Calculated properties

GW (G0W0 from PBEsol) gives SnGe2Si13 [No. 111] a theoretical maximum bandgap in the neighbourhood of the Fermi energy of 0.720 eV and a theoretical HOMO-LUMO energy gap ΔE_HL of 0.720 eV.

r2SCAN+D3(BJ)-ATM predicts that Mg2Cd2ZnS5 [No. 8] has a theoretical maximum bandgap in the neighbourhood of the Fermi energy of 2.570 eV and a theoretical HOMO-LUMO energy gap ΔE_HL of 2.570 eV.